{"formula": "Cu2Zr2Mg", "sg": "P4/mbm, tetragonal", "xc": "r²SCAN", "interband ε2 (0.5 eV)": 63, "interband ε2 (0.75 eV)": 47, "interband ε2 (1 eV)": 41, "interband ε2 (1.25 eV)": 30, "interband ε2 (1.5 eV)": 24, "interband ε2 (2 eV)": 19}
{"formula": "AlMgAg2Se4", "sg": "I-4, tetragonal", "xc": "r2SCAN+rVV10", "interband ε2 (3 eV)": 0.93, "interband ε2 (5 eV)": 6.7}
{"formula": "LaPd2Ag", "sg": "Pmmn", "xc": "r²SCAN", "interband ε2 (3 eV)": 13, "interband ε2 (5 eV)": 7.4}
{"formula": "InAgCa2", "sg": "Pmma, orthorhombic", "xc": "r²SCAN", "interband ε2 (0.5 eV)": 42, "interband ε2 (0.75 eV)": 21, "interband ε2 (1 eV)": 23, "interband ε2 (1.25 eV)": 15, "interband ε2 (1.5 eV)": 9.8, "interband ε2 (2 eV)": 7.2}
{"formula": "In5CaS8", "sg": "F-43m, cubic", "xc": "r2SCAN+rVV10", "interband ε2 (3 eV)": 2.1, "interband ε2 (5 eV)": 6.2}
{"formula": "Nb2Ru5CuB2", "sg": "P4/mbm", "xc": "r²SCAN", "interband ε2 (0.5 eV)": 44, "interband ε2 (0.75 eV)": 38, "interband ε2 (1 eV)": 32, "interband ε2 (1.25 eV)": 28, "interband ε2 (1.5 eV)": 36, "interband ε2 (2 eV)": 32}
{"formula": "Y8As3PTe3", "sg": "R-3m", "xc": "r2SCAN+rVV10", "interband ε2 (0.5 eV)": 38, "interband ε2 (0.75 eV)": 14, "interband ε2 (1 eV)": 9.1, "interband ε2 (1.25 eV)": 8.1, "interband ε2 (1.5 eV)": 7.5, "interband ε2 (2 eV)": 5.6}
{"formula": "ZnNi2ScY", "sg": "Imm2, orthorhombic", "xc": "r²SCAN", "interband ε2 (0.5 eV)": 50, "interband ε2 (0.75 eV)": 48, "interband ε2 (1 eV)": 36, "interband ε2 (1.25 eV)": 27, "interband ε2 (1.5 eV)": 23, "interband ε2 (2 eV)": 18}
{"formula": "Ag5Ge", "sg": "Cmmm, orthorhombic", "xc": "r²SCAN", "interband ε2 (0.5 eV)": 89, "interband ε2 (0.75 eV)": 49, "interband ε2 (1 eV)": 26, "interband ε2 (1.25 eV)": 20, "interband ε2 (1.5 eV)": 16, "interband ε2 (2 eV)": 13}
{"formula": "Au8Ag2Ta", "sg": "Immm, orthorhombic", "xc": "r²SCAN", "interband ε2 (3 eV)": 12, "interband ε2 (5 eV)": 5.9}
{"formula": "Zn2HfLa", "sg": "P4/mmm, tetragonal", "xc": "r²SCAN", "interband ε2 (0.5 eV)": 31, "interband ε2 (0.75 eV)": 31, "interband ε2 (1 eV)": 35, "interband ε2 (1.25 eV)": 34, "interband ε2 (1.5 eV)": 30, "interband ε2 (2 eV)": 19}
{"formula": "Sc2RuAuC", "sg": "P4/mmm", "xc": "r²SCAN", "interband ε2 (3 eV)": 9.6, "interband ε2 (5 eV)": 11}
{"formula": "Cu3Hf5", "sg": "P4/mmm, tetragonal", "xc": "r²SCAN", "interband ε2 (0.5 eV)": 74, "interband ε2 (0.75 eV)": 49, "interband ε2 (1 eV)": 37, "interband ε2 (1.25 eV)": 27, "interband ε2 (1.5 eV)": 23, "interband ε2 (2 eV)": 15}
{"formula": "ordered W0.5Mo0.5", "sg": "C2/m, monoclinic", "xc": "r²SCAN", "interband ε2 (0.5 eV)": 21, "interband ε2 (0.75 eV)": 25, "interband ε2 (1 eV)": 21, "interband ε2 (1.25 eV)": 18, "interband ε2 (1.5 eV)": 20, "interband ε2 (2 eV)": 29}
{"formula": "AlZn2Au3", "sg": "Cmmm, orthorhombic", "xc": "r²SCAN", "interband ε2 (0.5 eV)": 34, "interband ε2 (0.75 eV)": 26, "interband ε2 (1 eV)": 18, "interband ε2 (1.25 eV)": 15, "interband ε2 (1.5 eV)": 24, "interband ε2 (2 eV)": 22}
{"formula": "GaPtScGe", "sg": "Cmc21, orthorhombic", "xc": "r²SCAN", "interband ε2 (3 eV)": 16, "interband ε2 (5 eV)": 9.6}
{"formula": "Ga2Rh4Sr3", "sg": "C2/m, monoclinic", "xc": "r²SCAN", "interband ε2 (0.5 eV)": 50, "interband ε2 (0.75 eV)": 29, "interband ε2 (1 eV)": 27, "interband ε2 (1.25 eV)": 22, "interband ε2 (1.5 eV)": 19, "interband ε2 (2 eV)": 14}
{"formula": "Pd8Sc2Te", "sg": "P4/mmm, tetragonal", "xc": "r²SCAN", "interband ε2 (0.5 eV)": 11, "interband ε2 (0.75 eV)": 12, "interband ε2 (1 eV)": 27, "interband ε2 (1.25 eV)": 47, "interband ε2 (1.5 eV)": 38, "interband ε2 (2 eV)": 31}
{"formula": "Sn5AuAs4", "sg": "I4/mmm, tetragonal", "xc": "r²SCAN", "interband ε2 (3 eV)": 13, "interband ε2 (5 eV)": 3.0}
{"formula": "Zn3La7", "sg": "C2/m, monoclinic", "xc": "r²SCAN", "interband ε2 (3 eV)": 7.6, "interband ε2 (5 eV)": 5.4}
{"formula": "ordered Sr0.25Ca0.75Pt2", "sg": "R3m, rhombohedral", "xc": "r²SCAN", "interband ε2 (0.5 eV)": 59, "interband ε2 (0.75 eV)": 29, "interband ε2 (1 eV)": 24, "interband ε2 (1.25 eV)": 26, "interband ε2 (1.5 eV)": 33, "interband ε2 (2 eV)": 16}
{"formula": "Rh4MgCa", "sg": "F-43m, cubic", "xc": "r²SCAN", "interband ε2 (0.5 eV)": 67, "interband ε2 (0.75 eV)": 51, "interband ε2 (1 eV)": 56, "interband ε2 (1.25 eV)": 64, "interband ε2 (1.5 eV)": 49, "interband ε2 (2 eV)": 18}
{"formula": "Zn3CuLa4", "sg": "P4/mmm, tetragonal", "xc": "r²SCAN", "interband ε2 (3 eV)": 7.7, "interband ε2 (5 eV)": 6.9}
{"formula": "AlAgSc2", "sg": "Fm-3m, cubic", "xc": "r²SCAN", "interband ε2 (0.5 eV)": 56, "interband ε2 (0.75 eV)": 15, "interband ε2 (1 eV)": 16, "interband ε2 (1.25 eV)": 18, "interband ε2 (1.5 eV)": 19, "interband ε2 (2 eV)": 15}